Simulation summary

With MVS, we obtain for molybdenum incorporated on the chromium sublattice (Mo_Cr) in GaCr4W (F-43m) (1-in-16 replacement) an electronic DOS in a window of about ±0.4 eV centered on the Fermi energy of 0.685 states/eV per atom.